First-principles data

Calculations on Hf1 O4 Pt1 (space group No. 65) (P2/m before relaxation) with r2SCAN+D3(BJ) yield a ΔE_f of -2.25 eV/atom.
With rMS-RPBEl, we obtain for NiAs-type ZrTe (space group P63/mmc) a ΔE_f of -0.92 eV/atom.